Calculated properties

| Formula | Space group | Case | Theory | Result | experimental value |
|---|---|---|---|---|---|
| WAl | Fd-3m | - | r2SCAN meta-GGA | lattice constant a 6.221 Å; density 11.63 g/cm³; mean distance to the nearest neighbour 2.694 Å | - |
| NaAgF2 | P21/m | - | DFT (PBEsol) | lattice constant a 4.631 Å; lattice constant b 3.269 Å; lattice constant c 7.056 Å; density 5.278 g/cm³; mean distance to the nearest neighbour 2.291 Å; β of the conventional cell 95.89 ° | - |
| LaPdGaAl | R3m | - | r2SCAN meta-GGA | lattice constant a 4.272 Å; lattice constant c 16.53 Å; density 6.522 g/cm³; mean distance to the nearest neighbour 2.709 Å | - |
| LaYGa2Al2 | P-3m1 | - | DFT (PBEsol) | lattice constant a 4.293 Å; lattice constant c 8.346 Å; density 5.251 g/cm³; mean distance to the nearest neighbour 2.728 Å | - |
| SrCO3 | R3m | +1% [1-100] uniaxial strain | r2SCAN meta-GGA | lattice constant a 5.168 Å; lattice constant c 8.379 Å; density 3.818 g/cm³; mean distance to the nearest neighbour 1.539 Å; shortest distance from Sr to its first shell of neighbours 2.552 Å; longest distance from Sr to its first shell of neighbours 2.738 Å | unstrained SrCO3 (strontianite, Pnma): density 3.8 g/cm³ (specific gravity of mineral) |
| ScSnTe | P4/nmm | +0.5% biaxial strain in the (001) plane | DFT (PBEsol) | lattice constant a 4.072 Å; lattice constant c 8.814 Å; density 6.618 g/cm³; mean distance to the nearest neighbour 2.964 Å; shortest distance from Te to its first shell of neighbours 3.006 Å; longest distance from Te to its first shell of neighbours 3.061 Å | - |
| PtPbBiO6 | P312 | - | r2SCAN meta-GGA | lattice constant a 5.447 Å; lattice constant c 4.886 Å; density 9.355 g/cm³; mean distance to the nearest neighbour 2.052 Å; shortest distance from O to its first shell of neighbours 1.991 Å; longest distance from O to its first shell of neighbours 2.139 Å | - |
| Al3P2As | Imm2 | (100)-plane biaxial strain: +1% | DFT (PBEsol) | lattice constant a 3.891 Å; lattice constant b 11.86 Å; lattice constant c 5.590 Å; density 2.803 g/cm³; mean distance to the nearest neighbour 2.394 Å; shortest distance from P to its first shell of neighbours 2.383 Å | - |